crystal, symmetry, system, method, computed band gap [eV]
Al4MgZnO8, F-43m, +1% biaxial strain in the (111) plane, HSE06@PBE, 5.92
WTaS₂Te₂, No. 8, -, rev-vdW-DF2, 0.00